Calculated properties

Ta4AlC3 (0001) (P6_3/mmc)/Al2O3 (0001) (R-3c) contact | r²SCAN+rVV10 with HSE06 band edges (remark: this method failed a lab check: a barrier's change between two metals on one substrate) | Φ_Bn 4.18 eV | Φ_Bp 4.01 eV
MgCl2 (0001) (P-3m1)/PtS (110) (P4_2/mmc) stack, coincidence cell 2 | r²SCAN+rVV10 | work of interfacial separation 0.241 J m⁻² | shortest interatomic distance across the interface 3.33 Å | interface dipole potential step ΔV -0.189 eV
Co2Al9 (001) (P2_1/c)/TiO2 (110) (P4_2/mnm) stack | r²SCAN+rVV10 (remark: this method failed a lab check: work of separation) | work of interfacial separation 1.71 J m⁻²
HfO2 (11-1) (P2_1/c)/SnO2 (110) (P4_2/mnm) stack | r²SCAN+rVV10 | work of interfacial separation 2.37 J m⁻² | shortest interatomic distance across the interface 2.04 Å | interface dipole potential step ΔV -0.729 eV